DFT results

crystal  system  theory  remark  log10 of the site-normalized backward rate constant in s⁻¹ at unit coverages, 300 °C
the reaction Si2H6* → SiH3SiH2* + H* on Si-terminated tetragonal MoSi2(112) precovered with 16.9 F per nm²  1.24 nm² cell  harmonic transition-state theory on rev-vdW-DF2  this method missed its lab check on clean surfaces' barriers; the surface itself rearranges; the layer rearranges into a higher form than its reference, and a lower one may exist; the layer has a lower arrangement that the search missed; may include a further rebuilding of the surface  7.7
reaction Ru(cyclo[CCHCHCHCH])(Cp)* → Ru(Cp)* + cyclo[CCHCHCHCH]* on Al/Ru-terminated RuAl(110)  -  harmonic transition-state theory on r2SCAN+rVV10//rev-vdW-DF2  the same calculation in rev-vdW-DF2 missed its lab check on barriers; the barrier may be too low, as DFT didn't follow the whole path; the slab's lower magnetic state isn't used  6.8
the reaction Ir(EtCp)(chd)* → Ir(cyclo[CH2CHCHCHCHCH])(EtCp)* + H* on Ir(100)  chd: 1,3-cyclohexadiene  harmonic transition-state theory on r2SCAN+rVV10//rev-vdW-DF2  the same calculation in rev-vdW-DF2 missed its lab check on barriers; an adsorbate's ring lies on the surface, and has nearly left its metal  -31.1
surface step SiI2OC(CH3)(CHC(CH3)(O))* → acac* + SiI2* on the Co/Si-terminated CoSi2(110) surface  acac: acetylacetonate  harmonic transition-state theory on RPBE//rev-vdW-DF2  an adsorbate has partly split  8.1
the reaction AlH(CH3)2* → AlH(CH3)* + CH3* on Al-terminated Al3Ta(110) precovered with 5.7 I per nm²  1.4 nm² cell  harmonic transition-state theory on r2SCAN+rVV10//rev-vdW-DF2  the same calculation in rev-vdW-DF2 missed its lab check on clean surfaces' barriers; the layer rearranges into a higher form than its reference, and a lower one may exist; an adsorbed state may be short-lived; only an estimate, as no saddle converged; further bonds break past the saddle  12.3
reaction Al(hfac)I2* → AlI2* + hfac* on Al/Cu-terminated θ-CuAl2(101)  hfac: hexafluoroacetylacetonate  harmonic transition-state theory on RPBE//rev-vdW-DF2  the surface itself rearranges; DFT didn't follow the whole path  12.6
SiHCl2–H bond-breaking step SiH2Cl2* → SiHCl2* + H* on Si-terminated t-WSi2(112) with 4.8 CH3 nm⁻² preadsorbed  1.24 nm² cell  harmonic transition-state theory on RPBE//rev-vdW-DF2  the surface itself rearranges; the layer rearranges into a higher form than its reference, and a lower one may exist; the saddle is mainly another motion than the bond's breaking  3.8
the reaction TaCp2N* → TaCpN* + (Cp)* on N-terminated ε-TaN(10-11)  -  harmonic transition-state theory on r2SCAN+rVV10//rev-vdW-DF2  the same calculation in rev-vdW-DF2 missed its lab check on barriers  3.5